With optB88-vdW//rev-vdW-DF2, we obtain for CH<sub>3</sub>OH* → CH<sub>3</sub>* + OH* on C<sub>6</sub>H<sub>6</sub>-precovered Mo(110) (1.7 C<sub>6</sub>H<sub>6</sub>/nm²) (lateral cell area: 1.75 nm²) (remark: the same calculation in rev-vdW-DF2 missed its lab check on clean surfaces' barriers; the program warned about an electronic state; the clean surface's cell may differ in width) a ΔΔE_TS (covered − clean, each vs. gas phase) of -0.02 eV.

With optB88-vdW//rev-vdW-DF2, we obtain for the reaction CH<sub>3</sub>OH* → CH<sub>3</sub>O* + H* on Ru(10-15) precovered with 1.2 DMPD per nm² (1.69 nm² cell, dmpd: 2,4-dimethylpentadienyl) (remark: the same calculation in rev-vdW-DF2 missed its lab check on clean surfaces' barriers; the clean surface's cell may differ in width) a ΔΔE_TS (covered − clean, each vs. gas phase) of 0.07 eV.

With r2SCAN+rVV10//rev-vdW-DF2, we obtain for the reaction N2H4* → NH2NH* + H* on Ir(211) precovered with 1.6 hfac per nm² (1.82 nm² cell, hfac: hexafluoroacetylacetonate) (remark: the same calculation in rev-vdW-DF2 missed its lab check on clean surfaces' barriers; the clean surface's cell may differ in width) a ΔΔE_TS (covered − clean, each vs. gas phase) of -0.31 eV.

With rev-vdW-DF2, we obtain for the reaction Rh(CH2CHCHCH2)(Cp)* → Rh(Cp)* + CH2CHCHCH2* on Rh(211) precovered with 7.9 O per nm² (1.78 nm² cell) (remark: this method missed its lab check on clean surfaces' barriers; the surface itself rearranges; the layer rearranges into a higher form than its reference, and a lower one may exist; only an estimate, as no saddle converged; it binds differently on the clean surface) a ΔΔE_TS (covered − clean, each vs. gas phase) of 2.34 eV.